First-principles data

Within DFT (PBEsol), GeC (space group P2/m) (remark: doubtful: it relaxed to a cell whose proportions differ from the given one's by over 8%) is found to have a directionally averaged hole effective mass (harmonic mean) of 0.071 m0.

Within DFT (PBEsol), Na₃Cu₃P₂Se₈ (space group P1) (remark: doubtful) is found to have a directionally averaged hole effective mass (harmonic mean) of 0.854 m0.

Within HSE06 hybrid DFT, Mg₃La₃Cu₃As₅P (space group P31m) is found to have a directionally averaged hole effective mass (harmonic mean) of 0.312 m0 and a MgLaCuP₂–MgLaCuAs₂ mixing energy (P3m1 endmembers as reference) of 4.431 meV per atom.

Within r2SCAN meta-GGA, ordered Sn₀.₅Ge₀.₅Se₀.₅Te₀.₅ (space group R3m) (remark: doubtful: the gap is so narrow that the bands may be inverted) is found to have a directionally averaged hole effective mass (harmonic mean) of 0.077 m0.